Calculations on the (100) surface of Nb2IrSi2 in P4/mbm (6.1 Å film) with optB88-vdW yield a vacuum work function of 4.73 eV.
With HSE, we obtain for Ta$_{4}$Mo(100) in I4/m (7.3-Å-thick slab) (remark: doubtful: it includes the strain energy of another functional's geometry) an E$_{surf}$ of 3.18 J/m^2.
With HSE, we obtain for Hf$_{3}$Ir$_{3}$GaGe$_{2}$ in P$\bar{6}$2m (remark: doubtful: it includes the strain energy of another functional's geometry) an E$_{form}$ of -1.01 eV atom⁻¹.
Calculations on Mn$_{\mathrm{Ti}}$ in Ti$_{2}$PtNiCu$_{2}$Al$_{2}$ in P$\bar{4}$m2 (substitution level 1/8) with GGA-PBEsol yield a D(E) averaged from about 0.4 eV below to about 0.4 eV above E$_{F}$ of 0.493 states/eV per atom, a degree of spin polarisation around E$_{F}$ of 5.30 %, a total magnetization of the cell of 2.713 Bohr magnetons and a maximum spin magnetic moment on a single atom of 3.358 Bohr magnetons.
With SCAN, we obtain for neutral V$_{\mathrm{Ga}}$ (site 3 of 3) in Ga$_{6}$PAs$_{5}$ in P$\bar{4}$m2 (relative to the pure elements, supercell of 24 atoms) (remark: doubtful: it includes the strain energy of another functional's geometry) a defect formation enthalpy ΔH$_{f}$ of 3.98 eV.
With r2SCAN+rVV10, we obtain for In$_{3}$Ga$_{2}$As$_{4}$Sb(11$\bar{2}$0) in R3m (8.5-Å-thick slab) an E$_{vac}$ − E$_{CBM}$ of 3.87 eV.
With HSE, we obtain for the (100) face of BeHgZn₃Te₅ in Imm2 (4.3 Å film) an E$_{vac}$ − E$_{CBM}$ of 2.94 eV.
With HSE, we obtain for Y$_{8}$CuAu$_{5}$Zn$_{2}$ in I4/mmm (remark: doubtful: it includes the strain energy of another functional's geometry) an E$_{form}$ of -0.70 eV atom⁻¹.
Calculations on Mg$_{3}$Ga(0001) in R$\bar{3}$m (9.9-Å-thick slab) with GGA-PBEsol yield an E$_{surf}$ of 0.65 J/m^2.
With HSE, we obtain for Ag$_{2}$ZnSiO$_{4}$(100) in I$\bar{4}$ (7.4-Å-thick slab) a calculated band gap E$_{g}$ of 2.29 eV.
With GGA-PBEsol, we obtain for LaNi$_{3}$PtGa$_{6}$ in Amm2 an atomic volume of 15.3 A^3/atom.
Calculations on Ta substituting for In in D019 Ti3In in P63/mmc (1 in 6) with r2SCAN+SOC yield a D(E) averaged from about 0.4 eV below to about 0.4 eV above E$_{F}$ of 1.098 states/eV per atom.
Calculations on Ti$_{\mathrm{Ca}}$ in K2NiF4-type dicalcium silicate (substitution level 1/10) with GGA-PBEsol yield a total magnetization of the cell of 2 Bohr magnetons and a maximum spin magnetic moment on a single atom of 1.335 Bohr magnetons.
With rev-vdW-DF2, we obtain for a sheet of Ag$_{2}$TeCl$_{6}$ in R$\bar{3}$ (1 monolayer) an E$_{vac}$ − E$_{CBM}$ of 4.71 eV.
Calculations on RbTlAu$_{2}$I$_{4}$(010) in I222 (8.5-Å-thick slab) with GGA-PBEsol yield an E$_{surf}$ of 0.08 J/m^2.
Calculations on Nb$_{3}$WC$_{4}$ in Fmm2 with r²SCAN yield an E$_{form}$ of -0.24 eV atom⁻¹.